Calculated properties

| crystal | case | theory | remark | result |
|---|---|---|---|---|
| Ru single atom + V_S(top) in free-standing 1H-WS2 monolayer | where the adatom comes to rest from above, 2D periodic sheet model with 80 atoms | r²SCAN+rVV10 | - | highest filled level relative to the vacuum (on the atom's side) -5.20 eV; lowest empty level relative to the vacuum (on the atom's side) -4.12 eV |
| one Y atom on free-standing monolayer 1H-MoSe2 with one Se vacancy in the upper face | where it lands from above, in a periodic sheet of 80 atoms | r²SCAN+rVV10 | - | highest filled level relative to the vacuum (on the atom's side) -4.71 eV; lowest empty level relative to the vacuum (on the atom's side) -4.18 eV |
| free-standing monolayer 1H-MoS2 with two S vacancies, one in each face and as close as they can be | in a periodic sheet of 79 atoms | HSE06+rVV10 on r²SCAN+rVV10 geometries | - | highest filled level relative to the vacuum -6.38 eV; lowest empty level relative to the vacuum -4.70 eV |
| isolated Ni atom on substrate-free 1H-MoS2 single layer with two side-by-side through-thickness S divacancies | adsorption geometry, 77-atom sheet under periodic boundary conditions | r²SCAN+rVV10 | - | highest filled level relative to the vacuum (on the atom's side) -5.76 eV; lowest empty level relative to the vacuum (on the atom's side) -5.08 eV |
| one Sb atom on free-standing pristine monolayer 1H-WSe2 | where it lands, in a periodic sheet of 81 atoms | r²SCAN+rVV10 | - | highest filled level relative to the vacuum (on the atom's side) -5.29 eV; lowest empty level relative to the vacuum (on the atom's side) -3.65 eV |
| Bi/1T-HfSe2 monolayer with one upper-face Se monovacancy (one Bi atom, no substrate) | where the adatom comes to rest from above, 2D periodic sheet model with 47 atoms | HSE06+rVV10 on r²SCAN+rVV10 geometries | - | highest filled level relative to the vacuum (on the atom's side) -5.47 eV; lowest empty level relative to the vacuum (on the atom's side) -4.88 eV |
| isolated Al atom on suspended defect-free single-layer 2H-WSe2, strained 6% biaxially in tension | adsorption geometry, 81-atom sheet under periodic boundary conditions | HSE06+rVV10 on r²SCAN+rVV10 geometries | the spin state depends on the k-mesh | highest filled level relative to the vacuum (on the atom's side) -4.64 eV; lowest empty level relative to the vacuum (on the atom's side) -4.35 eV |
| In single atom on divacancy-defective freestanding h-BN monolayer | adsorption geometry, 70-atom sheet under periodic boundary conditions | HSE06+rVV10 on r²SCAN+rVV10 geometries | - | highest filled level relative to the vacuum (on the atom's side) -5.03 eV; lowest empty level relative to the vacuum (on the atom's side) -3.35 eV |